Calculated properties

At the PBEsol on HSE06 geometries level, germanium-site arsenic in rutile GeO2 (space group P42/mnm) (charge 0, spin 1/2, about D2h symmetry, nucleus: Ge with 6 O at 1.86 to 1.91 Å, 3.45 Å from the atom with the most spin, mean of 4 alike) (remark: this charge is never the stable one) shows an e²qQ/h of ⁷³Ge of 16.8 MHz and an atomic spin population (Voronoi partitioning) of 0.007 electrons.